First-principles data

crystal	space group	system	theory	result
Cd<sub>2</sub>C	Fm-3m	-	r2SCAN+rVV10	average DOS within approximately ±0.2 eV of the Fermi level 0.095 states/eV per atom
B2 LaMg	Pm-3m	-1% uniaxial strain along [001]	DFT (LDA)	average DOS within approximately ±0.2 eV of the Fermi level 0.943 states/eV per atom; ⟨v<sub>F</sub>⟩ 3.988 10⁵ m/s; E(ε) − E(0) 0.193 meV per atom; σ (uniaxial, tension positive) -0.234 GPa